Simulation summary

HSEsol gives monoclinic CaMg₇Cd₁₆Se₁₆S₈ in Pm a magnetization M of 0.00 μB per atom.

r2SCAN+rVV10 gives a (0 0 1)-oriented CuAu-ordered CuInS₂ surface (remark: may be polar) a specific surface energy of 1.34 J/m².

r2SCAN+rVV10 predicts that Mo2Te3Se in P-6m2 has a density ρ of 7.44 g cm⁻³, a formation energy with respect to competing phases of 23 meV atom⁻¹ and a cohesive energy of 4.10 eV/atom.

r2SCAN+rVV10 gives hexagonal CoAs in P6₃/mmc (remark: the magnetic order is undecided) a magnetization M of 0.00 μB per atom.